Calculated properties

When the (110) NiPtW surface (No. 107) (3.8 Å thick layer) is calculated with vdW-DF-C09, the near-Fermi-level density of states (DOS, window half-width ≈ 0.2 eV) is 1.064 states/eV per atom. We ran HSE12s on the (100) surface of La4Sn2O (I4/mmm) (4.8 Å film) and found that its near-Fermi-level density of states (DOS, window half-width ≈ 0.2 eV) is 1.022 states/eV per atom. When Zr2Si (I4/mmm) is calculated with SG4, the near-Fermi-level density of states (DOS, window half-width ≈ 0.2 eV) is 0.590 states/eV per atom. We ran PBEsol on Au2InTm2 (No. 127) and found that its near-Fermi-level density of states (DOS, window half-width ≈ 0.2 eV) is 3.959 states/eV per atom, its spin polarisation of the electronic states near the Fermi level is -86.43 % and its maximum atom-resolved spin moment is 1.323 μ_B.